Simulation summary

Crystal  Symmetry  System  Functional  Remark  Result
Sb in place of one Co atom 3.0 Å below the Co/Si-terminated CoSi(100) surface  -  -  rev-vdW-DF2  this method missed its lab check on pure metals; run without spin, though it may be magnetic; metastable, as a structure with a displaced host atom lies over 1 eV lower; reference state: metastable, as a structure with a displaced host atom lies over 1 eV lower  segregation energy ΔE_seg referenced to a like site 4.3 Å beneath the surface (negative values favour this site) -0.87 eV
gallium(III) nitride (GaN)  F4̄3m  Sn_Ga at the ISF on the (111) plane, q = +1  HSE06 on r²SCAN geometries  not checked against measurements  dopant segregation energy at the site closest to the fault plane, taken from the side of the polar fault with the lower dopant energy, negative values meaning segregation is favored 0.076 eV; dopant segregation energy at the most favorable site near the fault, taken from the side of the polar fault with the lower dopant energy, negative values meaning segregation is favored -0.010 eV